Calculated properties

According to r²SCAN+rVV10//rev-vdW-DF2, the reaction Ti(C6H6)2(g) + 3/2 [Al(N(CH3)2)3]2(g) → Al3Ti(s) + 2 C6H6(g) + 9 CH3NCH2(g) + 9/2 H2(g) (remark: this method missed its lab check, putting depositions too far uphill) has a ΔE_elec of reaction of 15.88 eV, a Gibbs reaction energy at 200 °C, all gases at 1 bar each of 4.61 eV, a Gibbs reaction energy at 300 °C, all gases at 1 bar each of 2.61 eV and a Gibbs reaction energy at 400 °C, all gases at 1 bar each of 0.61 eV.
According to LAK + Landauer transport, Cl in the core of the Σ13 (431)[-111] STGB in FCC Cu (solute in place of Cu, solute density per area 1.02 nm⁻²) (remark: the same calculation in r2SCAN missed its lab check on pure metals' clean boundaries; may not be converged) has an impurity-induced excess boundary resistance (resistance × area) of 0.148 fΩ m², an areal resistance of 0.295 fΩ m², a mean electron reflection probability of 25.4 % and a Landauer conductance per unit area of 0.8621 ×10¹⁵ S/m².
At the harmonic transition-state theory on rev-vdW-DF2 level, AlH3_ads → AlH2_ads + H_ads on aluminum-terminated RuAl(100) (remark: this method missed its lab check on barriers) shows a log10(k1/s⁻¹), forward step, T = 200 °C of 4.9, a log10(k1/s⁻¹), forward step, T = 300 °C of 6.3, a log10(k1/s⁻¹), forward step, T = 400 °C of 7.3, a log10(k_rev/s⁻¹) at 300 °C, per site at unit coverages of 9.1 and a common logarithm of the reaction probability per molecule striking the surface from the gas at 300 °C of 0.0.
At the r²SCAN level, a free-standing 1.27 nm diameter [100] nanowire of aluminum (Fm-3m, cubic) (temperature 300 K, axial current flow, 32 atoms in the 1D unit cell) (remark: not checked against measurements) shows a ballistic conductance of 20.6 G₀, a Sharvin conductance per unit cross section GSh/A of 1.26 ×10¹⁵ S/m², a conductance per unit cross section relative to bulk in the ballistic limit of 0.851 and a σ/σ_bulk (same constant τ) of 0.610.
According to LAK on r²SCAN geometries, an In atom (bonded to 6 O at 2.11 to 2.24 Å) in amorphous indium-gallium oxide (3:1 In:Ga) (pristine, quenched model 4) (remark: such values missed their lab check, which had only other elements; a learned potential made the glass) has a ¹¹⁵In nuclear quadrupole coupling constant (C_Q) of 165 MHz.
According to PBEsol on r²SCAN geometries, interstitial N (1.7 Å into the monoclinic HfO2(010) from the electrode's outer plane; nearest its centre are N at 0.0 Å, Ti at 1.9 Å and Ti at 1.9 Å) in a stack of stack of HfO2 (monoclinic, (010) orientation) between TiN(001) electrodes with its oxygen content raised by 3.7 atoms/nm² (remark: atoms' shifts narrowly missed their lab check; one small model of the interface; includes a wider rearrangement of the stack) has a defect-induced initial-state N 1s core-level shift for one atom 3.5 Å from the defect center of -0.05 eV, a defect-induced initial-state N 1s core-level shift for one atom 3.6 Å from the defect center of -0.15 eV and a defect-induced initial-state Hf 4f core-level shift for one atom 3.6 Å from the defect center of 0.03 eV.
At the PBE0-D3(BJ) level, the gas-phase reaction SnH3(hmds) → SnH3 + hmds (hmds: bis(trimethylsilyl)amido) shows a length of the Sn-N bond to the dissociating ligand before dissociation of 2.044 Å, a summed Wiberg-Mayer bond order to the departing ligand of 0.80, a relaxed force constant of the bond that breaks of 269 N/m, a net charge on the dissociating ligand in the undissociated reactant from Bader analysis of -0.56 e and a vertical electronic dissociation energy (unrelaxed fragments) of 344 kJ mol⁻¹.
At the rev-vdW-DF2//r²SCAN+rVV10 level, the ligand transfer F* + SiCl2(CH3)2 → Cl* + SiFCl(CH3)2, which hands Cl to the added Hf atom (originally bonded to 6 F) on HfF4(100) with one added HfF4 unit (1.52 nm² cell) (remark: not checked against measurements) shows a ΔE_ads before reaction (negative if bound) of -0.56 eV, an energy of the separated products relative to the separated reactants of -0.15 eV, an energy of the adsorbed product state with respect to the separated reactants of -0.78 eV and a product desorption energy of 0.63 eV.
At the r²SCAN on r²SCAN+rVV10 geometries level, a Cl atom (bonded to Si; one of 2 alike) of intact adsorbed SiH2Cl2 on Ir(111) surface with a 1/4 ML (2×2) oxygen overlayer in fcc hollow sites (adsorption density 0.98 nm⁻²) (remark: at best metastable, as a reacted form is lower) shows a ground-state Bader charge of Cl of -0.73 e, an atoms-in-molecules (AIM) charge on Cl with the core vacancy present and its charge counted of -0.03 e and a core-hole-induced increase in the adsorbate's Bader electron count (overestimates CT) of 0.42.
According to ωB97X-D3(BJ), the transition state of the gas-phase oxidative addition Rh(C2H4)(acac) + H2O → RhH(C2H4)(acac)(OH) (singlet path; acac: acetylacetonate) has a bond-breaking O···H distance of 1.54 Å, a MBO(O–H) for the breaking bond of 0.28, a forming Rh–O bond length of 2.01 Å, a MBO of the forming Rh–O bond of 0.68, a forming Rh–H bond length of 1.52 Å and a MBO of the forming Rh–H bond of 0.73.
According to B2GP-PLYP-D3(BJ)//ωB97X-D3(BJ), gaseous Fe(OAc)2 (name: bis(acetato)iron) (remark: not checked against measurements; spin-contaminated; an electronic state is unsure) has an EA_v of -0.23 eV.
At the r²SCAN+rVV10 level, the reaction Zr* + 4 F* + 2 NH3(g) → Zr vacancy + ZrF4(NH3)2(g) at a top Zr atom (originally bonded to already come out onto the surface, 6.4 Å from its site, and has 6 F) on fluorinated m-ZrO2(-111), F areal density 18.0 × 10¹⁴ cm⁻² (reconstructed surface, 1.33 nm² cell) (remark: not checked against measurements; the surface has many rebuilt forms, and lower ones may exist; the surface is metastable, as it has a lower form) shows an overall reaction energy per removed atom of 0.61 eV.
At the ωB97M-V//ωB97X-D3(BJ) level, gaseous SiFCl2 (name: dichlorofluorosilyl radical) shows a Si 3s character of the excess-electron orbital in the relaxed anion of 35 %, a Cl 3p character of the excess-electron orbital in the relaxed anion of 28 %, a Si 3p character of the excess-electron orbital in the relaxed anion of 28 %, a F 2p character of the excess-electron orbital in the relaxed anion of 6 % and a r_rms (added-electron orbital, anion at its optimized geometry) of 1.9 Å.
According to r²SCAN+rVV10, the reaction Si-O + NH3 → Si-NH2 + H-O of one molecule with one Si-O bond in Si40O70 model of amorphous SiOₓ with x = 1.75 (at one 1.63 Å bond picked for a low product, with the attacked Si bonded to 4 O, and the leaving O to 2 Si at an angle of 139° to the bond, before the molecule comes) (remark: the glass is a bond-switching model) has a partial charge of the attacked silicon from Bader analysis of 3.26 e and a QTAIM charge of the leaving O atom of -1.63 e.
At the harmonic transition-state theory on r²SCAN+rVV10//rev-vdW-DF2 level, the reaction hfac* → CF2C(O)CHC(CF3)O* + F* on Al-terminated θ-CuAl2(001) (hfac: hexafluoroacetylacetonate) (remark: the same calculation in rev-vdW-DF2 missed its lab check on barriers; the surface itself rearranges) shows a log10(k1/s⁻¹), forward step, T = 200 °C of 10.4, a log10(k1/s⁻¹), forward step, T = 300 °C of 10.9 and a log10(k1/s⁻¹), forward step, T = 400 °C of 11.3.
At the scalar-relativistic CCSD(T) level, an isolated pair of neutral S and Cu atoms (lowest electronic state found, relative to the separate atoms) (remark: not checked against measurements; less sure, as one determinant describes the pair poorly) shows an interatomic potential energy U(r) at r = 0.3 Å of 3587.8 eV.
According to r²SCAN on HSE06 geometries, a complex of Ge on the Si site and P on the Si site in alpha-quartz silica (charge 0, spin 1/2, about C1 symmetry, nucleus: O with 1 Si at 1.60 Å and 1 Ge at 1.78 Å, 1.78 Å from the atom with the most spin, the higher in isotropic coupling's size of 2 such) (remark: this charge is never the stable one) has an e²qQ/h for ¹⁷O of -6.08 MHz and a site spin magnetisation (Voronoi-cell integration) of 0.038 electrons.
At the RPBE level, a single Cu atom adsorbed on the (001) surface (Al/Cu termination) of C2/m-structured CuAl (most stable ideal bulk termination, β = 125° cell setting) (remark: not checked against measurements) shows an E_form^eff (T = 300 °C, vs. bulk crystal at exact stoichiometry) of 0.83 eV.
According to HSE06, interstitial F diffusion in rock-salt magnesium oxide (path: the lowest for long-range travel, charge +1) (remark: not checked against measurements) has a migration barrier of 2.72 eV, an activation volume for migration (positive when the barrier increases with pressure) of 0.9 Å³, a strain derivative of the migration barrier for biaxial strain in the (001) plane (tensile positive), minimum over orientations of -138 meV/%, a maximum ∂Em/∂ε_biax over orientations, (001) plane, tensile strain positive of 50 meV/%, a lower limit over orientations of the slope of hopping barrier versus tensile strain, uniaxial loading along [110] of -106 meV/% and an upper limit over orientations of the slope of hopping barrier versus tensile strain, uniaxial loading along [110] of 24 meV/%.
At the r²SCAN level, Cu on the Zn site in zinc-blende ZnS (global-minimum configuration found for each charge state) (remark: not checked against measurements) shows an ε(0/−) − Ev of 0.72 eV, a pressure derivative of the (0/-1) level position above the valence-band maximum of -10 meV/GPa and a pressure coefficient of EC − ε(0/-1) of 68 meV/GPa. Experimentally, ZnS (zinc blende, F-43m) has a defect level above the valence band of 1.2 eV (for Cu, acceptor).
According to transition-state theory on optB88-vdW//r²SCAN+rVV10, the reaction C6H11O* + H2O → C6H12O + OH* at a full inhibitor layer of 3-hexyne (bound by hexyne + H* → C6H11*; 2.8 per nm²) on Cu2O(100) model of the Cu native oxide, with 5.6 bridging OH sites per nm² (1.43 nm² surface unit cell, gas-phase pressure of 10 Pa) (remark: r2SCAN+rVV10 missed its lab check on layers' densities and losses; the adsorbed and transition states count from slightly different forms of the surface; the reference surface relaxed to a lower form) has an Arrhenius activation energy of the reaction from the adsorbed state at 250 °C of 0.89 eV and a log10 of the forward rate constant from the adsorbed state (s⁻¹) at 250 °C of 3.5.
At the RPBE at r²SCAN's lattice level, interstitial H in ZB gallium arsenide (charge -1, C3v symmetry, local vibrational mode: the highest of 2, mainly a stretch of Ga-H) shows a harmonic mode frequency ω (64-site supercell, Brillouin zone sampled at one point) of 1405 cm^-1.
According to r²SCAN on r²SCAN+rVV10 geometries, a C atom (in C7H10Pt; bonded to 3 H and C) of reacted Pt(MeCp)Me3 (split into C7H10Pt (on Co) and 2 × CH3 (on Co)) on uncovered (0001) face of cobalt (adsorption density 1.19 nm⁻²) (remark: other products may be lower; the hole is probably overscreened in this small cell; a charge-transfer final state, so the main line may lie higher) has an atoms-in-molecules (AIM) charge on C with the core vacancy present and its charge counted of -1.10 e and a core-hole-induced increase in the adsorbate's Bader electron count (overestimates CT) of 0.87.
According to r²SCAN+rVV10, the reaction Ge-H* + BCl3 → Ge-BCl2* + HCl on H-capped germanium (100)-(2×1) surface, one H on each atom of the dimers (in-plane cell area 1.28 nm²) has a d(B–Ge) of the new bond in the product of 2.04 Å.
At the r²SCAN level, Co diffusion by exchange with a vacancy in AlTiN2 (I41/amd, tetragonal) (atomically ordered alloy, impurity substituting for nitrogen and paired with a vacant nitrogen site) (remark: not checked against measurements; a lower path may be missing; activation energies built on it missed their lab check) shows a migration barrier in all three dimensions of 3.66 eV and a maximum saddle-point energy of the dopant-moving jumps, with the lowest dopant–vacancy pair as zero of 1.04 eV.
According to r²SCAN+rVV10, one Ar atom in amorphous ZrO2 (at one cell's bottleneck, in a ring of 5 Zr and 5 O atoms, centred 0.95 Å from the nearest atom of the undisturbed glass, closest contact Ar to O 2.41 Å, at the transition state) (remark: a learned potential made the glass; bonds of the glass change; a lower path may be missing) has a Bader charge on Ar of -0.03 e, a largest single-atom displacement of the glass network of 2.57 Å, a ΔE_strain of the amorphous host of 3.48 eV and a residual strain energy E_strain after removing the gas of 2.44 eV.
According to r²SCAN+rVV10, the reaction H* + H* → H2(g) (recombinative desorption) at the two atoms of the upper terrace's last dimer (Si-H and Si-H) on H-covered Si(001)-2×1 with rebonded SB steps (in-plane supercell area 4.73 nm²) (remark: a bare dimer is flat rather than buckled in some state) has a ΔE_ZPE of activation of -0.09 eV and a change in zero-point energy on reaction to the separated products of -0.16 eV.
According to ωB97M-V//ωB97X-D3(BJ), the gas-phase dissociative electron attachment e⁻ + In(allyl) → In⁻ + allyl (remark: not checked against measurements; a structure keeps a stray imaginary mode; an atom's spin-orbit lowering may be too small) has a thermodynamic threshold (T = 0 K) of 1.64 eV.
According to r²SCAN-D4/SMD//B3LYP-D4 with no outer waters, the aqueous conversion of [Cd(HO2)(H2O)5]⁺ (octahedral, singlet, ligand bound by 1 O, protonated at O) to [Cd(HO2)(H2O)4]⁺ (trigonal bipyramidal, singlet, ligand bound by 1 O, protonated at O) (balanced by liquid water; ligand, in any protonation state: peroxide) (remark: not checked against measurements; a structure keeps a stray imaginary mode) has a ΔG° at 25 °C of 9.2 kJ mol⁻¹.
At the r²SCAN-D4/SMD//B3LYP-D4 level, Si–O bond cleavage in SiF3-OSi(OH)3 (a cluster model of SiO2) by HF together with H3O⁺ in aqueous solution (explicit solvation by 3 extra waters, 1 molar etchant in preassociated form, associative channel) (remark: this method missed its lab check; the change with temperature is unreliable) shows a log10(k_Eyring/s⁻¹) per bond at 80 °C with 1 mol/L pre-associated etchant of 5.3.
At the ωB97M-V//ωB97X-D3(BJ) level, the dissociation of gaseous RuCl2(CO)3⁻ into RuCl2(CO)2⁻ and CO (remark: not checked against measurements) shows a ΔE_diss(0 K) of 0.75 eV.
At the LC-ωPBE-D3(BJ)/SMD//B3LYP-D4 with no outer waters level, [Fe(H2O)6]^3+ + C2O4^2- = [Fe(C2O4)(H2O)4]^+ + 2 H2O (aqueous) (ligand, in any protonation state: oxalate) (remark: the same calculation in ωB97M-V/SMD missed its lab check; the method's mean absolute error on like measurements is 8.8 log units) shows a decadic logarithm of the complexation constant at 25 °C of 26.8.